Computed values

Al$_{2}$Ca$_{2}$SrGe$_{2}$ (space group Immm, #71) by r2SCAN => ω$_{p}$ 2.58 eV, square root of the mean-square Fermi velocity 5.22 ×10⁵ m/s, product of resistivity and mean free path 39.0 ×10⁻¹⁶ Ω m², lowest free-carrier plasma energy 0.91 eV, ħω_p (max) 3.25 eV, ρ × λ (best axis) 23.0 ×10⁻¹⁶ Ω m²
NbZr$_{4}$C$_{4}$ (space group I4/m, #87) by r2SCAN => ω$_{p}$ 3.67 eV, square root of the mean-square Fermi velocity 3.85 ×10⁵ m/s, product of resistivity and mean free path 15.6 ×10⁻¹⁶ Ω m², lowest free-carrier plasma energy 3.45 eV, ħω_p (max) 3.77 eV, ρ × λ (best axis) 14.9 ×10⁻¹⁶ Ω m²
Fe$_{3}$Ti$_{2}$Ge (space group P6$_{3}$/mmc, #194) by r2SCAN => ω$_{p}$ 2.66 eV, square root of the mean-square Fermi velocity 3.13 ×10⁵ m/s, product of resistivity and mean free path 23.4 ×10⁻¹⁶ Ω m², lowest free-carrier plasma energy 2.26 eV, ħω_p (max) 3.30 eV, ρ × λ (best axis) 16.1 ×10⁻¹⁶ Ω m²
Ga$_{12}$Hf (space group Im-3, #204) by r2SCAN => ω$_{p}$ 5.71 eV, square root of the mean-square Fermi velocity 6.87 ×10⁵ m/s, product of resistivity and mean free path 11.4 ×10⁻¹⁶ Ω m²
Al$_{4}$Ir$_{3}$Fe (space group P4/mmm, #123) by r2SCAN => ω$_{p}$ 4.73 eV, square root of the mean-square Fermi velocity 7.06 ×10⁵ m/s, product of resistivity and mean free path 17.4 ×10⁻¹⁶ Ω m², lowest free-carrier plasma energy 3.92 eV, ħω_p (max) 5.09 eV, ρ × λ (best axis) 15.3 ×10⁻¹⁶ Ω m²
Pd3Au2In3 (space group P63/mcm) by r2SCAN => ω$_{p}$ 5.10 eV, square root of the mean-square Fermi velocity 7.08 ×10⁵ m/s, product of resistivity and mean free path 14.3 ×10⁻¹⁶ Ω m², lowest free-carrier plasma energy 4.97 eV, ħω_p (max) 5.34 eV, ρ × λ (best axis) 12.9 ×10⁻¹⁶ Ω m²
Y$_{3}$Ca$_{2}$Te$_{6}$ (space group C2/m, #12) by r2SCAN+rVV10 => ω$_{p}$ 2.62 eV, square root of the mean-square Fermi velocity 5.63 ×10⁵ m/s, product of resistivity and mean free path 41.0 ×10⁻¹⁶ Ω m², lowest free-carrier plasma energy 2.33 eV, ħω_p (max) 2.76 eV, ρ × λ (best axis) 37.7 ×10⁻¹⁶ Ω m²
VWSi4 (space group C2/m) by r2SCAN => ω$_{p}$ 3.83 eV, square root of the mean-square Fermi velocity 4.83 ×10⁵ m/s, product of resistivity and mean free path 16.8 ×10⁻¹⁶ Ω m², lowest free-carrier plasma energy 2.91 eV, ħω_p (max) 4.32 eV, ρ × λ (best axis) 13.8 ×10⁻¹⁶ Ω m²
CuHf$_{2}$ (space group C2/m, #12) by r2SCAN => ω$_{p}$ 2.89 eV, square root of the mean-square Fermi velocity 2.76 ×10⁵ m/s, product of resistivity and mean free path 17.9 ×10⁻¹⁶ Ω m², lowest free-carrier plasma energy 2.27 eV, ħω_p (max) 3.22 eV, ρ × λ (best axis) 14.8 ×10⁻¹⁶ Ω m²
Al$_{4}$ZrSc$_{5}$ (space group P4/mmm, #123) by r2SCAN => ω$_{p}$ 2.87 eV, square root of the mean-square Fermi velocity 3.26 ×10⁵ m/s, product of resistivity and mean free path 21.2 ×10⁻¹⁶ Ω m², lowest free-carrier plasma energy 1.75 eV, ħω_p (max) 3.30 eV, ρ × λ (best axis) 16.7 ×10⁻¹⁶ Ω m²
AgCaSi (space group Imm2, #44) by r2SCAN => ω$_{p}$ 3.28 eV, square root of the mean-square Fermi velocity 5.77 ×10⁵ m/s, product of resistivity and mean free path 28.6 ×10⁻¹⁶ Ω m², lowest free-carrier plasma energy 3.07 eV, ħω_p (max) 3.45 eV, ρ × λ (best axis) 22.5 ×10⁻¹⁶ Ω m²
Zr$_{4}$GeC$_{2}$ (space group Cmcm, #63) by r2SCAN => ω$_{p}$ 3.22 eV, square root of the mean-square Fermi velocity 3.85 ×10⁵ m/s, product of resistivity and mean free path 19.2 ×10⁻¹⁶ Ω m², lowest free-carrier plasma energy 2.77 eV, ħω_p (max) 3.78 eV, ρ × λ (best axis) 14.1 ×10⁻¹⁶ Ω m²